Simulation summary

MgAg$_{2}$SiTe$_{3}$S (No. 1) by GGA-PBEsol (remark: without LO-TO splitting) → top zone-centre optical mode 443 cm^-1
SrVS$_{3}$ (No. 36) by SevenNet-0 (machine-learned potential) (remark: without LO-TO splitting) → top zone-centre optical mode 369 cm^-1
Hf$_{4}$C$_{3}$Se (No. 65) by MACE-MPA-0 (machine-learned potential) (remark: without LO-TO splitting) → top zone-centre optical mode 558 cm^-1
Y3C2 (R-3m) by GGA-PBEsol (remark: without LO-TO splitting) → top zone-centre optical mode 524 cm^-1
CsScTe2 (P63/mmc) by GGA-PBEsol (remark: without LO-TO splitting) → top zone-centre optical mode 241 cm^-1
rhombohedral Gd$_{6}$UO$_{12}$ by GGA-PBEsol (remark: without LO-TO splitting) → top zone-centre optical mode 704 cm^-1
Pb3HgS4 (P-43m) by GGA-PBEsol (remark: without LO-TO splitting) → top zone-centre optical mode 252 cm^-1
Fe2CoNi5 (Pmmm) by PET-OMat-S (machine-learned potential) (remark: without LO-TO splitting) → top zone-centre optical mode 279 cm^-1
Rh$_{2}$Zn$_{3}$Pt$_{3}$ (No. 21) by PET-OMAD-S (machine-learned potential) (remark: without LO-TO splitting) → top zone-centre optical mode 219 cm^-1
Sr4Pt3P (Pmm2) by PET-OMat-S (machine-learned potential) (remark: without LO-TO splitting) → top zone-centre optical mode 296 cm^-1
CaAu$_{4}$As$_{2}$ (No. 166) by PET-MAD-S 1.6 (machine-learned potential) (remark: without LO-TO splitting) → top zone-centre optical mode 174 cm^-1
In2O, sheet by CHGNet 0.3.0+D3(BJ) (machine-learned potential) (remark: without LO-TO splitting) → top zone-centre optical mode 150 cm^-1
CuFe2Se4 (C2/m) by GGA-PBEsol (remark: without LO-TO splitting) → top zone-centre optical mode 271 cm^-1
Hf3NiO (Cmcm) by GGA-PBEsol (remark: without LO-TO splitting) → top zone-centre optical mode 433 cm^-1
RuCo2AlC (P4/mmm) by MACE-MPA-0 (machine-learned potential) (remark: without LO-TO splitting) → top zone-centre optical mode 530 cm^-1
C$_{4}$H$_{12}$Cl$_{2}$CoN$_{20}$ (No. 104), 8 GPa by r²SCAN (remark: without LO-TO splitting) → top zone-centre optical mode 3596 cm^-1
IrPtNi$_{2}$Al$_{4}$ (No. 107) by GGA-PBEsol (remark: without LO-TO splitting) → top zone-centre optical mode 362 cm^-1
TiInBr$_{6}$ (No. 148) by r²SCAN (remark: without LO-TO splitting) → top zone-centre optical mode 220 cm^-1
Cs$_{3}$SO$_{4}$H (No. 215) by GGA-PBEsol (remark: without LO-TO splitting) → top zone-centre optical mode 1030 cm^-1
ScCsTe$_{2}$O$_{8}$ (No. 164) by MACE-MPA-0 (machine-learned potential) (remark: without LO-TO splitting) → top zone-centre optical mode 852 cm^-1
Sr3Bi2Te6 (R-3m) by MACE-MPA-0+D3(BJ) (machine-learned potential) (remark: without LO-TO splitting) → top zone-centre optical mode 159 cm^-1
IrTeBr (No. 156) by DFT-LDA (remark: without LO-TO splitting) → top zone-centre optical mode 227 cm^-1
CsAuO (No. 63) by N12 (remark: without LO-TO splitting) → top zone-centre optical mode 522 cm^-1
Ti$_{2}$BAs (No. 63) by GGA-PBEsol (remark: without LO-TO splitting) → top zone-centre optical mode 574 cm^-1